Calculated properties

DFT (r2SCAN) predicts that tetragonal LaCoSb2 [P4/nmm] has a shortest Co–Sb distance of 2.56 Å, a closest Sb–Sb contact distance of 3.13 Å and a shortest La–Co distance of 3.28 Å.
r2SCAN+rVV10 shifted to the HSE06 gap gives CdV2O2F8 [P-1] a refractive index at 589 nm for light polarized at 37° to b of 1.68, a principal refractive index at 589 nm (31° from a) of 1.71 and a RI at 589 nm (12° from the c axis) of 1.90.